Compound	System	Functional	Remark	Result
a-GaZnO (Ga:Zn = 1:2)	Zn atom (neighbours O at 1.90, 1.96 and 2.00 Å; H at 1.67 Å; nearest metal Zn at 3.01 Å; 1.67 Å from the defect) at interstitial H (charge -1; as H on metal; nearest metals Zn at 1.7 Å, Zn at 1.8 Å, Zn at 2.7 Å, Zn at 3.0 Å and Zn at 3.3 Å)	r²SCAN ΔSCF	not checked against measurements; a learned potential made the glass; usually not the lowest form at this charge; includes a lasting rearrangement of the glass; without the cell's charged background, about 0.2 eV higher per unit of positive charge	Zn 2p binding energy relative to the average for zinc in the defect-free film -0.42 eV
bilayer of a-HfO$_{2}$ on top of a-In$_{3}$GaZn$_{2}$O$_{8}$	Zn atom (bonded to 5 O at 1.97 to 2.08 Å; bonded to the added O; 0.4 Å into the amorphous In3GaZn2O8 from the interface) at interstitial O (charge -2; 0.8 Å into the amorphous In3GaZn2O8 from the interface) in a stack	r²SCAN ΔSCF on HSE06 geometries	atoms' shifts narrowly missed their lab check; one small model of the interface; includes a wider rearrangement of the stack	Zn 2p core-level shift relative to the same atom in the defect-free structure -0.60 eV
a-InZnO (In:Zn = 1:2)	Zn atom (with a share of the trapped electrons; neighbours O at 1.90 and 2.05 Å; nearest metal Zn at 2.39 Å; 1.72 Å from the defect) at an O vacancy (charge 0; the missing O was bonded to 1 In and 3 Zn; nearest metals Zn at 1.7 Å, Zn at 1.8 Å, In at 2.2 Å, Zn at 2.7 Å and In at 3.0 Å)	HSE06 ΔSCF on r²SCAN geometries	not checked against measurements; a learned potential made the glass; it may ionize in a larger cell; includes a lasting rearrangement of the glass	Zn 2p binding energy relative to the average for zinc in the defect-free film 0.06 eV
a-GaZnO (Ga:Zn = 5:1)	Zn atom (neighbours O at 1.91, 1.95, 1.99 and 2.03 Å; nearest metal Ga at 2.83 Å; 2.49 Å from the defect) at an O vacancy (charge +2; the missing O was bonded to 2 Ga and 1 Zn; nearest metals Ga at 2.0 Å, Ga at 2.1 Å, Zn at 2.5 Å, Ga at 3.6 Å and Zn at 3.7 Å)	LAK ΔSCF on r²SCAN geometries	not checked against measurements; a learned potential made the glass; without the cell's charged background, about 0.2 eV higher per unit of positive charge	Zn 2p binding energy relative to the average for zinc in the defect-free film 0.56 eV
non-crystalline In–Ga–Zn oxide with [In]:[Ga]:[Zn] = 10:1:1	Zn atom (neighbours O at 1.91, 2.02 and 2.03 Å; H at 1.54 Å; nearest metal Ga at 3.04 Å; 1.54 Å from the defect) at an O vacancy with one H 3.3 Å away (charge -1; as H on metal; the missing O was bonded to 2 Ga and 1 Zn; the metals nearest to the vacant site are Ga at 1.6 Å, In at 2.0 Å, Ga at 2.2 Å, Zn at 3.3 Å and In at 3.7 Å)	r²SCAN ΔSCF	not checked against measurements; a learned potential made the glass; it may ionize in a larger cell; metals trap two of the electrons, and in HSE06 such forms are almost never as stable as charge +1; includes a lasting rearrangement of the glass; without the cell's charged background, about 0.2 eV higher per unit of positive charge	Zn 2p binding energy relative to the average for zinc in the defect-free film -0.16 eV
a-InGaZnO$_{4}$ (low density, 4.75 g/cc)	Zn atom (neighbours O at 1.86, 1.93 and 1.96 Å; nearest metal In at 2.98 Å; 3.28 Å from the defect) at interstitial H (charge +1; as a hydroxyl; nearest metals Ga at 2.4 Å, Zn at 2.6 Å, In at 2.7 Å, Ga at 3.2 Å and Zn at 3.3 Å)	HSE06 ΔSCF on r²SCAN geometries	not checked against measurements; a learned potential made the glass; includes a lasting rearrangement of the glass; without the cell's charged background, about 0.2 eV higher per unit of positive charge	Zn 2p binding energy relative to the average for zinc in the defect-free film 0.62 eV
wurtzite aluminium nitride	Zn$_\text{Al}$–Ga$_\text{Al}$ complex, charge -1, atom: Zn with 4 N at 2.01 to 2.03 Å, part of the defect	r²SCAN ΔSCF	such values missed their lab check, which had only other elements	Zn 2p XPS chemical shift vs. Zn on the Al site (q = -1) -0.01 eV; initial-state contribution to the Zn 2p core-level shift relative to substitutional Zn on the Al site in charge state -1 0.01 eV; final-state relaxation contribution to the Zn 2p BE shift (reference: Zn on the Al sublattice at charge -1) -0.02 eV
non-crystalline In–Ga–Zn oxide with [In]:[Ga]:[Zn] = 5:1:6	Zn atom (with a share of the trapped electrons; neighbours O at 2.05, 2.13 and 2.17 Å; nearest metal Zn at 2.60 Å; 1.56 Å from the defect) at an O vacancy (charge 0; the missing O was bonded to 4 Zn; nearest metals Zn at 1.5 Å, Zn at 1.6 Å, Zn at 1.7 Å, Zn at 2.9 Å and Zn at 3.2 Å)	r²SCAN ΔSCF	not checked against measurements; a learned potential made the glass	Zn 2p binding energy relative to the average for zinc in the defect-free film 0.25 eV
non-crystalline In–Ga–Zn oxide with [In]:[Ga]:[Zn] = 2:1:3	Zn atom (neighbours O at 1.97, 2.10, 2.12 and 2.14 Å; H at 1.65 Å; nearest metal Zn at 2.67 Å; 1.65 Å from the defect) at an O vacancy holding one H (charge -1; as H on metal; the missing O was bonded to 1 In and 3 Zn; nearest metals In at 1.6 Å, Zn at 2.0 Å, Zn at 2.0 Å, Zn at 2.2 Å and Zn at 3.1 Å)	r²SCAN ΔSCF	not checked against measurements; a learned potential made the glass; it may ionize in a larger cell; metals trap two of the electrons, and in HSE06 such forms are almost never as stable as charge +1; without the cell's charged background, about 0.2 eV higher per unit of positive charge	Zn 2p binding energy relative to the average for zinc in the defect-free film -0.12 eV
a-GaZnO (Ga:Zn = 1:1)	Zn atom (neighbours O at 1.88, 1.93, 1.99 and 2.07 Å; nearest metal Zn at 2.63 Å), defect-free, quenched sample 3	LAK ΔSCF on r²SCAN geometries	not checked against measurements; a learned potential made the glass	Zn 2p binding energy relative to the average for zinc in the defect-free film 0.02 eV
a-GaZnO (Ga:Zn = 1:5)	Zn atom (with a share of the trapped electrons; neighbours O at 1.99, 2.01 and 2.13 Å; nearest metal Zn at 2.48 Å; 1.72 Å from the defect) at an O vacancy holding one H (charge -1; as H on metal; the missing O was bonded to 4 Zn; nearest metals Zn at 1.6 Å, Zn at 1.7 Å, Zn at 1.7 Å, Zn at 2.2 Å and Zn at 3.5 Å)	r²SCAN ΔSCF	not checked against measurements; a learned potential made the glass; metals trap two of the electrons, and in HSE06 such forms are almost never as stable as charge +1; without the cell's charged background, about 0.2 eV higher per unit of positive charge	Zn 2p binding energy relative to the average for zinc in the defect-free film 0.22 eV
non-crystalline In–Ga–Zn oxide with [In]:[Ga]:[Zn] = 1:1:2	Zn atom (neighbours O at 1.85, 1.87 and 1.96 Å; nearest metal Zn at 2.94 Å; 2.37 Å from the defect) at an O vacancy (charge +2; the missing O was bonded to 4 Zn; nearest metals Zn at 1.9 Å, Zn at 2.2 Å, Zn at 2.4 Å, Zn at 2.7 Å and Zn at 2.9 Å)	r²SCAN ΔSCF	not checked against measurements; a learned potential made the glass; without the cell's charged background, about 0.2 eV higher per unit of positive charge	Zn 2p binding energy relative to the average for zinc in the defect-free film 0.45 eV